Calculated properties

[r2SCAN+rVV10 with HSE06 band edges] P63/mmc BN(0001) on Fm-3m GeTe(111), fit 2: barrier height for holes going from BN to GeTe = -1.99 eV, barrier height for electrons going from GeTe to BN = 3.25 eV
[r2SCAN+rVV10 with HSE06 band edges] F-43m SiGe(110) on Fm-3m LiF(100): barrier height for holes going from SiGe to LiF = 6.15 eV, barrier height for electrons going from LiF to SiGe = -4.69 eV
[r2SCAN+rVV10 with HSE06 band edges] tetragonal LiOH (001)/rock-salt NaH (100) junction, lattice match 2: barrier height for holes going from LiOH to NaH = -2.11 eV, barrier height for electrons going from NaH to LiOH = -0.814 eV
[r2SCAN+rVV10 with HSE06 band edges] R-3m Ba3V2O8(01-12) on P-3m1 BaMg2Bi2(10-11): barrier height for holes going from Ba3V2O8 to BaMg2Bi2 = -4.73 eV, barrier height for electrons going from BaMg2Bi2 to Ba3V2O8 = 0.0410 eV